formula  symmetry  case  method  remark  result
amorphous multicomponent oxide with In, Ga and Zn cations in a mole ratio of 1:3:2  -  Ga atom (bonded to 5 O at 1.83 to 2.34 Å), pristine structure from quench run 4  r²SCAN  such values missed their lab check; a learned potential made the glass  quadrupole coupling C_Q of ⁷¹Ga 22.4 MHz; field-gradient asymmetry η 0.33
monoclinic ZrO2  P21/c  Pb on Zr's site, in its lowest form at each charge  r²SCAN  not checked against measurements  transition level above valence band (0/-2) 2.35 eV; pressure coefficient of the transition level's height above the valence band (0/-2) 39 meV/GPa; pressure coefficient of the transition level's depth below the conduction band (0/-2) -38 meV/GPa
the gas-phase dissociation ZnH(SH)⁺ → Zn(SH) + H⁺  -  -  ωB97M-V//ωB97X-D3(BJ)  not checked against measurements  dissociation energy at 0 K 7.25 eV
cyclo[CH(SiH)CHCHCHCH] adsorbed on Si-terminated ZrSi2(021) (axes c < a < b)  -  -  rev-vdW-DF2  -  net Bader charge on the adsorbate -1.14 e; work function change on adsorption (one adsorbate per 0.92 nm²) -0.84 eV; highest harmonic wavenumber of the adsorbate 3113 cm-1
orthorhombic antipolar ZrO2 (space group No. 61, Pbca) containing scandium on 6.25% and niobium on 6.25% of its cation sites  -  unstressed, disorder represented by a single Zr28Sc2Nb2O64 quasirandom cell  LDA  not checked against measurements  energy relative to the polar Pca21 phase -11.5 meV per formula unit
bare TiO2(101) (anatase)  -  reaction HfCl4 → HfCl3* + Cl* (dissociative adsorption), 1.16 nm² supercell  transition-state theory on r²SCAN+rVV10  this method missed its lab check on barriers; a higher saddle may lie on the way  log10 of the rate constant of crossing the barrier in s⁻¹ (from the adsorbed state, 100 °C) 0.1; log10 of the rate constant of crossing the barrier in s⁻¹ (from the adsorbed state, 200 °C) 3.0; log10 of the rate constant of crossing the barrier in s⁻¹ (from the adsorbed state, 300 °C) 4.8; log10 of the rate constant of crossing the barrier in s⁻¹ (from the adsorbed state, 400 °C) 6.2
Al(N(CH3)3) adsorbed on Ni(111)  -  -  rev-vdW-DF2  -  shortest bond from adsorbate Al to surface Ni 2.26 Å; Al-N bond length within the adsorbate 2.03 Å; longest C-N bond length within the adsorbate 1.49 Å
clean a-HfO2  -  top Hf atom (originally bonded to 5 O) carrying 1 HCOO (the surface has 1 H on its O atoms), 1.19 nm² supercell  r²SCAN+rVV10  one patch of a glass that a learned potential made  Bader charge of the Hf atom 2.73 e; total Bader charge of the ligands -0.73 e; outward displacement of the Hf atom 0.11 Å; length of the Hf atom's shortest bond to the surface 2.02 Å; number of the Hf atom's remaining bonds to the surface 5
gas-phase ligand exchange Cu(iPr-amd) + Zn(C2H5)2 → Cu(C2H5) + Zn(iPr-amd)(C2H5)  -  iPr-amd: N,N'-diisopropylacetamidinate  PW6B95-D3(BJ)//ωB97X-D3(BJ)  not checked against measurements  reaction enthalpy at 298 K -34.6 kJ/mol
SiH3(NiPr2) adsorption complex on clean Pt(111)  -  not dissociated, surface concentration 0.94E14 cm-2  r²SCAN+rVV10  at best metastable, as a reacted form is lower in r2SCAN+rVV10  net Bader charge on the adsorbate 0.12 e; work function change on adsorption -0.58 eV
gas-phase dissociative ionization e⁻ + SiCl2(NHtBu) → SiCl2 + NHtBu⁺ (rearranged) + 2 e⁻  -  -  B2GP-PLYP-D3(BJ)//ωB97X-D3(BJ)  not checked against measurements  thermochemical threshold energy at 0 K 7.54 eV
β-Si3N4(0001) with 6.0 OH and 6.0 NH per nm²  -  reaction O-H* + Hf(NMe2)4 → O-Hf(NMe2)3* + HNMe2 (Hf(NMe2)4 = tetrakis(dimethylamido)hafnium) at a full inhibitor layer of bis(dimethylamino)dimethylsilane (bound by SiMe2(NMe2)2 + H* → SiC4H12N* + C2H7N; 2.0 per nm²), 1.50 nm² cell  r²SCAN+rVV10  not checked against measurements; a higher saddle may lie on the way; from a constrained structure, not a true saddle; the slab has a lower form  transition-state energy (relative to the separated reactants) 1.67 eV; activation barrier (from the adsorbed state) 2.24 eV; shift of the transition-state energy by the inhibitor (inhibited less uninhibited surface, each at its best site) 2.62 eV
clean Ru(0001)  -  reaction Ru(EtCp)2 → C14H17Ru* + H* (dissociative adsorption), 1.01 nm² supercell  transition-state theory on r²SCAN+rVV10  this method missed its lab check on barriers; crowded by its periodic images  log10 of the rate constant of crossing the barrier in s⁻¹ (from the adsorbed state, 100 °C) 3.0; log10 of the rate constant of crossing the barrier in s⁻¹ (from the adsorbed state, 200 °C) 5.0; log10 of the rate constant of crossing the barrier in s⁻¹ (from the adsorbed state, 300 °C) 6.4; log10 of the rate constant of crossing the barrier in s⁻¹ (from the adsorbed state, 400 °C) 7.4
the reaction Mo(CH2CHCH2)Cp(CO)2(g) + 9 H2O2(g) → Mo(s) + 10 CO2(g) + 14 H2(g)  -  -  CCSD(T) with measured sublimation enthalpies  -  reaction enthalpy at 298 K -26.41 eV
a-SiO2 with a surface Si-CH3 concentration of 4.1 × 10¹⁴ cm⁻²  -  etch step (*O)3Si(CH3) + HF(g) + H2O(g) → (*O)2SiF(CH3) + *OH + H2O(g) (HF breaking the Si-O back bond, with H2O as the proton's relay), reacting Si initially has nearest neighbors O at 1.61, 1.64 and 1.66 Å and C at 1.84 Å and loses its bond to the one at 1.66 Å, 1.45 nm² cell  HSE06-D3(BJ)//r²SCAN+rVV10 with a ωB97M-V cluster correction  not checked against measurements; one patch of a glass that a learned potential made; one site of one small amorphous model  co-adsorption energy of both molecules before reaction (negative if bound) -1.03 eV
adsorbed SiH2Cl2 on clean NiAl(110)  -  not dissociated, surface concentration 1.08E14 cm-2  r²SCAN+rVV10  partly dissociated, with a bond stretched by over 18%  shortest bond from adsorbate Si to surface Ni 2.25 Å; shortest bond from adsorbate H to surface Ni 1.53 Å; largest change in Si-H bond length on adsorption 0.301 Å; largest change in Si-Cl bond length on adsorption 0.040 Å
Ia-3 phase of In2O3 in which hafnium substitutes for 6.25% of the indium atoms (1.9×10²¹ dopants per cm³)  -  uncharged dopants in a regular array, each next to 6 oxygen atoms, r2SCAN lattice as before doping, point symmetry 2 at the dopant, SOC ignored  r²SCAN  not checked against measurements; another form is close in energy, and other methods may prefer it  Fermi level above the conduction band edge (undoped host with as many electrons in rigid bands) 1.691 eV; density of states at the Fermi level (undoped host with as many electrons in rigid bands) 2.4e+21 per eV per cm³
H2O2(aq) + Ga(OH)2(OGaF2(H2O))(H2O)(aq) → GaF2(OOH)(H2O)(aq) + Ga(OH)3(H2O)(aq)  -  non-ionized species at 1 mol·L⁻¹ in pure water, solvent not modeled explicitly  ωB97M-V/C-PCM//B3LYP-D4  checked against only a few measurements  Gibbs energy of reaction at 25 °C 60.3 kJ/mol
dissociation of an isolated SiHClBr2 molecule into SiHClBr and Br⁻ upon capture of a free electron  -  -  PBE0-D3(BJ)//ωB97X-D3(BJ)  not checked against measurements  thermochemical threshold energy at 0 K 0.59 eV
bilayer of WSSe (S-W-Se from the bottom) on WSSe (Se-W-S from the bottom) sliding from AbA BaB to AbA CbC stacking  -  anion positions in capital letters, lowest atomic plane first  LDA  not checked against measurements; the LDA lacks long-range dispersion  interlayer binding energy (in AbA BaB stacking) 12.62 meV/Å²
NO adsorbed on Si-terminated IrSi(011) (axes b < a < c)  -  -  detailed balance with unit sticking on rev-vdW-DF2  this method missed its lab check on binding energies  log10 of the desorption rate constant in s⁻¹ (200 °C) 0.6; log10 of the desorption rate constant in s⁻¹ (300 °C) 3.5; log10 of the desorption rate constant in s⁻¹ (400 °C) 5.5
amorphous GaZnO_x (Ga/Zn = 1/1)  -  Ga atom (bonded to 4 O; 2.27 Å from the defect) at interstitial H (charge -1; as a hydroxyl; nearest metals Zn at 2.3 Å, Ga at 2.3 Å, Ga at 2.5 Å, Ga at 3.2 Å and Zn at 3.3 Å)  r²SCAN  such values missed their lab check; a learned potential made the glass; it may ionize in a larger cell; metals trap two of the electrons, and in HSE06 such forms are almost never as stable as charge +1; includes a lasting rearrangement of the glass  quadrupole coupling C_Q of ⁷¹Ga 13.0 MHz; field-gradient asymmetry η 0.68
tetragonal (P42/nmc) ZrO2:Sr with Sr at a cation-site fraction of 6.25% and compensating V_O at an O-site fraction of 3.12%  -  polar-phase (111) in-plane lattice, ε∥ = 0%, this phase in its lowest-energy epitaxial orientation, single quasirandom Zr30Sr2O62 supercell  r²SCAN+rVV10  -  density 5.949 g/cm³; effective polar phonon frequency 224 cm-1
the first intermediate in the aqueous cleavage of the Si-N bond of SiF3-NH2 (a cluster model of silicon nitride) by HF2⁻  -  3 further explicit waters, etchant at 1 mol/L, associative path; at this point: adduct  B3LYP-D4/C-PCM  -  Si-N distance (bond to the leaving group) 1.724 Å